crystal & space group & case & theory & density of states N(E) averaged over approximately E$_F$ ± 0.2 eV [states/eV per atom] & spin polarisation near the Fermi level [%] & maximum site-projected spin moment [μB] & strain energy [meV per atom] & stress along the uniaxial loading direction (positive for tension) [GPa] \\
\hline
Y2Co4Si3P & P4mm & +2% uniaxial strain along [110], other dimensions held & PBEsol & 0.638 & 15.50 & 0.394 & 4.353 & 5.107 \\